Calculated properties

reaction HCOOH* → HCO* + OH* on Ir(111) precovered with 1.9 (MeCp) per nm², simulation cell of 1.61 nm² in the surface plane
functional: rev-vdW-DF2
C-O separation at the saddle point for the dissociating bond: 1.93 Å
magnitude of the TS imaginary frequency with the slab atoms held fixed: 233 1/cm
net charge on the adsorbate at the saddle point (Bader partitioning): -0.68 e
ΔZPE‡ (forward): -0.02 eV